Simulation summary

Compound & Symmetry & Case & Functional & Remark & Result \\
\hline
monoclinic HfO$_{2}$ & P2$_{1}$/c & Hf$_{i}$ center, charge -1, spin 1/2, about C1 symmetry, nucleus: Hf with 7 O at 2.03 to 2.27 Å, 5.09 Å from the atom with the most spin & r2SCAN on HSE06 geometries & - & net spin on the atom (in its Voronoi cell) 0.010 electrons \\
rutile TiO2 & - & (110) film strained 25% of the way to the lattice of RuO2, space group Cmm2, the ideal rutile cell's axes a ≤ b & PBEsol & not checked against measurements; functionals disagree on whether it's polar; its symmetry isn't settled; undoped rutile TiO2 comes out much too soft & mean polar displacement of Ti along a 0.000 Å; mean polar displacement of Ti along b 0.000 Å; mean polar displacement of Ti along c 0.061 Å \\
Pca2_1 HfO$_{2}$:Zr (75% of cation sites) with the dopants placed in successive adjacent cation planes perpendicular to the polar phase's c axis & - & Zr$_{24}$Hf$_{8}$O$_{64}$ supercell, zero stress & r2SCAN & - & mean static permittivity (at fixed strain) 24.7; static permittivity along the long axis a (at fixed strain) 21.2; static permittivity along b (at fixed strain) 26.9; static permittivity along the polar axis c (at fixed strain) 25.9 \\
layered hexagonal (held flat) GaN with La on 4.17% of the cation sites & - & stress-free, one quasi-random Ga46La2N48 cell & HSE06 on r2SCAN+rVV10 geometries & not checked against measurements & energy relative to the wurtzite phase 467.9 meV per formula unit \\
clean Mo(110) surface & - & reaction MoO2Cl2 → MoO2Cl* + Cl* at a full inhibitor layer of N,N-dimethylaniline (bound by PhNMe2 → C8H10N* + ½ H2; 2.0 per nm²), surface cell area 1.54 nm², p = 10 Pa & transition-state theory on r2SCAN+rVV10 & not checked against measurements; a higher saddle may lie on the way; from a constrained structure, not a true saddle; with estimated vibrations & log10 of the prefactor of the reaction from the adsorbed state in s⁻¹ (400 °C) 13.2; log10 of the rate constant of the reaction from the adsorbed state in s⁻¹ (400 °C) 3.6 \\
InGaZnO$_{4}$ & P2/m & Va$_{Ga}$ center, Ga and Zn ordered in rows, charge -2, spin 1/2, about Cs symmetry, nucleus: O with 3 In at 2.09 to 2.10 Å, 3.22 Å from the atom with the most spin & HSE06 & this charge is never the stable one; a lower, rearranged state exists; the state is in doubt & net p spin on the atom (in its PAW sphere) 0.018 electrons \\
clean Ru(0001) surface after uptake of 11.9 Br atoms/nm² & - & periodic surface cell, 0.76 nm² in area & r2SCAN+rVV10 & a rebuilt layer, which a real surface needn't reach & mean Bader charge before the modification (surface Ru bonded to 1 Br of the added atoms) -0.06 e; mean Bader charge after the modification (surface Ru bonded to 1 Br of the added atoms) 0.14 e; mean length of the intact back bonds to Ru before the modification (surface Ru bonded to 1 Br of the added atoms) 2.654 Å; mean length of the intact back bonds to Ru after the modification (surface Ru bonded to 1 Br of the added atoms) 2.645 Å \\
gas-phase reaction AlMe2Cl(OMe2) → AlMe2Cl + Me2O & - & - & ωB97M-V//PBE0-D3(BJ) & this method missed its lab check & bond dissociation enthalpy at 298 K 101.2 kJ/mol; Gibbs energy of reaction at 298 K and 1 bar 50 kJ/mol; Gibbs energy of reaction at 500 K and 1 bar 16 kJ/mol; Gibbs energy of reaction at 700 K and 1 bar -16 kJ/mol \\
zircon-type HfSiO$_{4}$ & - & H$_{i}$–H$_{i}$, charge -2, atom: Si with 2 H at 1.57 Å and 4 O at 1.73 to 1.76 Å, 1.6 Å from the defect & PBEsol ΔSCF on r2SCAN geometries & such values missed their lab check; the frozen core may make Si's shifts 10 to 20% too large & core-level Si 2p binding-energy shift (relative to the perfect crystal) -1.64 eV \\
gas-phase EI fragmentation GaHI$_{2}$ + e⁻ → [GaI$_{2}$]⁺ + H + 2e⁻ & - & - & PBE0-D3(BJ)//ωB97X-D3(BJ) & not checked against measurements & thermochemical threshold energy at 0 K 10.33 eV \\
Cu(111) with adsorbed CHC(C)OH & - & - & r2SCAN+rVV10//rev-vdW-DF2 & the same calculation in rev-vdW-DF2 missed its lab check & formation energy (against CH4(g), H2O(g) and H2(g)) 6.22 eV \\
gaseous TiMe2 & - & name: dimethyltitanium & ωB97M-V without VV10//ωB97X-D3(BJ) & - & dipole moment 2.20 D \\
Fe adatom on substrate-free graphene with a V$_{2}$ (divacancy) defect & - & - & HSE06+rVV10 on r2SCAN+rVV10 geometries & not checked against measurements; may not be converged; leaving the opening costs more & barrier to pass through the sheet from where it lands 0.06 eV \\
gas-phase dissociation WCl5(NHMe) → WCl5 + NHMe & - & - & r2SCAN-D4//ωB97X-D3(BJ) & not checked against measurements & bond dissociation energy at 0 K 2.32 eV \\
the aqueous cleavage of the Si-Ge bond of SiHF2-GeH3 (a cluster model of SiGe) by OH⁻ & - & 3 further explicit waters, etchant at 1 mol/L, an alternative to the lowest path found, associative path & LC-ωPBE-D3(BJ)/SMD//B3LYP-D4 & this method missed its lab check; rough, as a constrained structure stands in for a saddle; ωB97M-V's barriers for Ge and SiGe are far above those from measured etch rates & Gibbs energy barrier at 25 °C (largest rise from the reactants or any minimum reached first) 51.2 kJ/mol \\
La$_{3}$Ni$_{4}$Ga$_{2}$ & C2/m & structure optimized with r2SCAN, axes chosen so that a > c > b & LAK + Boltzmann transport with a constant mean free path & the same calculation in r2SCAN missed its lab check & apparent carrier density from the size of the mean Hall coefficient at 295 K 3.23 ×10²² cm⁻³; Hall mobility at 295 K per nm of mean free path 0.998 cm²/(V s) \\
clean Si(001) 2×1 & - & reaction AsH2C(CH3)3(g) → AsHC(CH3)3* + H* (dissociative adsorption; AsHC(CH3)3 goes to the Si atom and H to the Ge atom) at neighbouring atoms of two dimers in one row (bare Si and bare Ge), slab model with a 2.36 nm² lateral cell & RPBE//r2SCAN+rVV10 & r2SCAN+rVV10 missed its lab check on barriers; a state with two lone dangling bonds may have a lower, spin-polarized form & activation barrier (from the adsorbed state) 0.44 eV; transition-state energy (relative to the separated reactants) -0.08 eV; reverse barrier 0.67 eV \\
Hf$_{0.5}$Zr$_{0.5}$O$_{2}$:Gd (Pca2₁, 6.25% cation-site substitution, 1.56% of O sites vacant for charge balance) & - & unstressed, one Hf$_{15}$Zr$_{15}$Gd$_{2}$O$_{63}$ SQS, uniform polarization inversion, SA-type oxygen displacement across the cation planes, Pbcm structure on the path & r2SCAN+rVV10 & this method missed its lab check; real films switch at far lower fields & intrinsic coercive field from the path's steepest slope (forward) 16.9 MV/cm; intrinsic coercive field from the path's steepest slope (backward) 15.8 MV/cm \\
Ti$_{2}$Rh$_{6}$B & Fm$\bar{3}$m & after r2SCAN structural relaxation & r2SCAN + spin-orbit coupling & - & mean Fermi velocity 4.64 ×10⁵ m/s \\
hydrogenated silicon-rich silicon nitride (SRN, a-SiN:H, H atomic fraction 13%) represented by Si$_{52}$N$_{56}$H$_{16}$ & - & reaction Si-Si + H2O → Si-OH + H-Si of one molecule with one Si-Si bond, for a typical Si–Si bond of 2.58 Å, with 3 N and 1 Si neighbors on the attacked atom and 3 N and 1 Si on the leaving atom, whose other bonds make angles of 100°, 117° and 123° with this bond & rev-vdW-DF2 on r2SCAN+rVV10 geometries & the same calculation in r2SCAN+rVV10 missed its lab check on reaction energies; the glass is a bond-switching model; other bonds change too & reaction energy (from the free gas and the empty glass, negative if favourable) 0.33 eV \\
gaseous TeHEt & - & name: ethylhydridotellurium & CCSD(T)//ωB97X-D3(BJ) & not checked against measurements & vertical ionization energy 8.27 eV; adiabatic ionization energy 8.24 eV; adiabatic electron affinity (the anion is in loosely held pieces) 0.01 eV; anion vertical detachment energy (the anion is in loosely held pieces) 2.12 eV \\
clean Rh(111) surface & - & F atom (bonded to C; F-C 1.38 Å; one of 2 alike) of intact adsorbed hexafluorobutadiene, surface coverage 1.01 nm⁻² & r2SCAN ΔSCF on r2SCAN+rVV10 geometries & its lab check passed, but had no case like this & core-level F 1s binding energy (from the Fermi level, calibrated to one measured line) 684.62 eV \\
amorphous Ga2O3 & - & O atom (neighbours Ga at 1.77 Å (which has 4 O), Ga at 1.80 Å (5 O)), defect-free, quenched sample 4, 1 eV broadening, energy scale calibrated to ZnO's measured peak & r2SCAN with half a core hole & not checked against measurements; a learned potential made the glass & peak cross-section of the O K-edge absorption (1st of 2 peaks) 1.23 Mb; peak cross-section of the O K-edge absorption (2nd of 2 peaks) 0.78 Mb \\
gas-phase dissociative ionization e⁻ + SnMeEt → SnEt⁺ + CH3 + 2 e⁻ & - & - & B2GP-PLYP-D3(BJ)//ωB97X-D3(BJ) & not checked against measurements & thermochemical threshold energy at 0 K 8.97 eV \\